FePtO₄ [Cmmm] by r2SCAN+U → V/N 10.7 A^3/atom
LiAg₃O₄ [P1̄] by r2SCAN → V/N 12.9 A^3/atom
ordered Cd₀.₂Zn₀.₈S [R3m] by r2SCAN+rVV10 → V/N 20.4 A^3/atom
Ba₄LaO₅ [I4/m] by r2SCAN → V/N 20.3 A^3/atom
MgCu2-type SrPt₂ by r2SCAN+rVV10 → V/N 19.6 A^3/atom
GaGe2Sb [R3m] by r2SCAN → V/N 25.9 A^3/atom
Ag₂MnSiSe₄ [Pc] by r2SCAN → V/N 24.9 A^3/atom
1T-hafnium(IV) selenide by optB86b-vdW → V/N 24.9 A^3/atom